Calculated properties

## Hf3Bi in Pm-3n, no. 223
r²SCAN+rVV10 results
calculated band gap: 0.00 eV

## CaLaNiCu in Amm2, no. 38
HSEsol results
calculated band gap: 0.00 eV

## InGa2P2Sb in Cm
DFT (LDA) results
calculated band gap: 0.00 eV

## Ni3FeAl4 in P4/mmm, no. 123
HSE12s results
calculated band gap: 0.00 eV